We ran r2SCAN meta-GGA on a monoclinic Hg₃Cd₂Se₂Te₃(010) slab in No. 8 (6.9 Å thick film) and found that its surface energy is 0.2 J/m2.
When the (100) surface of Cu2AlN2I in I-4m2 (7.6 Å film) is calculated with DFT (PBEsol) (remark: doubtful: it includes the strain energy of another functional's geometry), the surface energy is 0.4 J/m2.
We ran DFT (PBEsol) on a tetragonal tantalum arsenide(100) slab in No. 109 (6.9 Å thick film) and found that its surface energy is 2.5 J/m2.
When an orthorhombic disodium sulfide(001) slab in No. 62 (12.5 Å thick film) is calculated with RPBE (remark: doubtful: it includes the strain energy of another functional's geometry), the surface energy is 0.3 J/m2.
When the (111) surface of Au in Fm-3m (11.8 Å film) is calculated with PW91 (remark: doubtful: it includes the strain energy of another functional's geometry), the surface energy is 0.6 J/m2. In experiments on Au (Fm-3m), the mean surface energy is 1.4 J/m² (solid-vapor).
When the (100) surface of SnGeO4 in P-421m (4.6 Å film) is calculated with PET-OMAD-S (machine-learned potential), the surface energy is 0.9 J/m2.
We ran DFT-LDA on a rhombohedral GaInNAs(112̄0) slab in No. 160 (7.6 Å thick film) and found that its surface energy is 0.8 J/m2.
When a rhombohedral ordered Mg₀.₅Zn₀.₅O(112̄0) slab in No. 166 (4.6 Å thick film) is calculated with DFT (PBE), the surface energy is 1.8 J/m2.
When a monoclinic yttrium niobate(001) slab in No. 13 (13.1 Å thick film) is calculated with PW91 (remark: doubtful: it includes the strain energy of another functional's geometry), the surface energy is 0.8 J/m2.
When a rhombohedral ordered Mg₀.₂Zn₀.₈S(112̄0) slab in No. 160 (5.8 Å thick film) is calculated with r2SCAN+rVV10 (remark: doubtful: it includes the strain energy of another functional's geometry), the surface energy is 0.7 J/m2.
We ran DFT (PBE) on an orthorhombic NiZrSi₂(100) slab in No. 31 (7.7 Å thick film) and found that its surface energy is 1.3 J/m2.
When the (001) surface of γ-TiCu in P4/nmm (11.7 Å film) is calculated with WC (remark: doubtful: it includes the strain energy of another functional's geometry), the surface energy is 2.7 J/m2.
When a trigonal ordered AlP₀.₅Sb₀.₅(112̄0) slab in No. 156 (6.1 Å thick film) is calculated with DFT-LDA (remark: doubtful: it includes the strain energy of another functional's geometry), the surface energy is 0.7 J/m2.
We ran PET-OMat-S (machine-learned potential) on a tetragonal BiLaSr(100) slab in No. 139 (4.9 Å thick film) and found that its surface energy is 0.5 J/m2.
We ran MS2 on a bcc niobium metal(001) slab (9.8 Å thick film) (remark: doubtful: it includes the strain energy of another functional's geometry) and found that its surface energy is 2.7 J/m2. In experiments on Nb (Im-3m), the mean surface energy is 2.21 J/m² (at melting point, in vacuum, zero creep).
When a rhombohedral MnCdS₂(112̄0) slab in No. 160 (8.2 Å thick film) is calculated with DFT (PBEsol) (remark: not the ground state; doubtful: it includes the strain energy of another functional's geometry), the surface energy is 0.5 J/m2.
When a ferroelectric orthorhombic zirconium oxide(100) slab (10.5 Å thick film) is calculated with r2SCAN meta-GGA, the surface energy is 1.5 J/m2. Experimentally, ZrO2 (monoclinic, P21/c) has a mean surface energy of 1.9 J/m² (surface enthalpy, derived from experimental data).
When a cubic scandium mononitride(110) slab (8.0 Å thick film) is calculated with RPBE (remark: doubtful: it includes the strain energy of another functional's geometry), the surface energy is 2.6 J/m2.
When the (11-20) surface of MoP in P-6m2 (6.5 Å film) is calculated with DFT (PBE), the surface energy is 2.3 J/m2.
We ran PET-OMat-S (machine-learned potential) on a trigonal Si₂CGe(112̄0) slab in No. 156 (3.4 Å thick film) and found that its surface energy is 0.4 J/m2.
When an orthorhombic AgCa₂Si(010) slab in No. 38 (3.9 Å thick film) is calculated with DFT-LDA (remark: doubtful: it includes the strain energy of another functional's geometry), the surface energy is 0.8 J/m2.
When a monoclinic ZnNiS₄(010) slab in No. 14 (5.7 Å thick film) is calculated with DFT-LDA, the surface energy is 0.6 J/m2.
When a cubic platinum(110) slab in No. 225 (12.5 Å thick film) is calculated with DFT (PBEsol), the surface energy is 2.3 J/m2. Experimentally, Pt (Fm-3m) has a mean surface energy of 2.28 J/m² (polycrystal).
We ran DFT-LDA on a rhombohedral Al₂Ga₂P₃As(112̄0) slab in No. 160 (5.9 Å thick film) (remark: doubtful: it includes the strain energy of another functional's geometry) and found that its surface energy is 1.0 J/m2.